{"formula": "cubic gallium arsenide", "case": "nearest-neighbor Ga_As–Zn_Ga pair, charge-state-specific ground-state geometry", "xc": "HSE06", "remark": "the spin is unsure; a charge isn't stable at this strain", "change in formation energy at -2% biaxial strain in the (001) plane in the most favourable orientation (charge +1, Fermi level at the valence band top) [meV]": 142, "change in formation energy at +2% biaxial strain in the (001) plane in the most favourable orientation (charge +1, Fermi level at the valence band top) [meV]": -10}